Computed values

[ωB97X-D3(BJ)] the gas-phase ligand exchange Rh(C2H4)2(acac) + SiH2Cl2 → Rh(C2H4)2Cl + SiH2ClOC(CH3)(CHC(CH3)(O)), acac: acetylacetonate: r_Rh–Cl (new bond in product 1) = 2.27 angstrom, MBO of the newly formed Rh–Cl bond in product 1 = 0.83, Hirshfeld charge of Rh in the first product = 0.38 e, length of the newly formed Si–O bond in the second product = 1.72 angstrom, Mayer bond order of the new Si-O bond in the second product = 1.38, Hirshfeld charge of the silicon atom in the second product = 0.35 e